a-InGaO (In:Ga = 1:2), O atom (bonded to 1 In and 2 Ga; 3.28 Å from the defect) at an O vacancy holding one H (charge -1; as H on metal; the missing O was bonded to 1 In and 2 Ga; nearest metals Ga at 1.7 Å, Ga at 1.9 Å, In at 2.2 Å, In at 3.2 Å and Ga at 3.5 Å) | HSE06 on r²SCAN geometries (remark: such values missed their lab check; a learned potential made the glass; the structure isn't a minimum in HSE06; metals trap two of the electrons, and in HSE06 such forms are almost never as stable as charge +1; the sign means little, as η is near 1) | ¹⁷O QCC (C_Q): 4.12 MHz
amorphous mixed oxide of indium, gallium and zinc in the atomic proportions 1:4:1, O atom (bonded to 2 Ga and 1 Zn; 3.69 Å from the defect) at an O vacancy holding one H (charge -1; as H on metal; the missing O was bonded to 3 Ga; nearest metals Ga at 1.7 Å, Ga at 1.7 Å, Ga at 1.7 Å, Ga at 3.5 Å and Ga at 3.7 Å) | r²SCAN (remark: such values missed their lab check; a learned potential made the glass; metals trap two of the electrons, and in HSE06 such forms are almost never as stable as charge +1) | ¹⁷O QCC (C_Q): 4.67 MHz | η_Q: 0.34
a-GaZnO (Ga:Zn = 2:1), O atom (bonded to 3 Ga and 1 Zn; 2.63 Å from the defect) at an O vacancy holding one H (charge +1; as H on metal; the missing O was bonded to 3 Ga; nearest metals Ga at 1.7 Å, Ga at 2.1 Å, Ga at 3.0 Å, Ga at 3.0 Å and Zn at 3.1 Å) | HSE06 on r²SCAN geometries (remark: such values missed their lab check; a learned potential made the glass) | ¹⁷O QCC (C_Q): -2.79 MHz